orthorhombic NiZrGe2(100) (Pmn21), 5.9 Å film by RPBE => surface energy γ 1.13 J/m²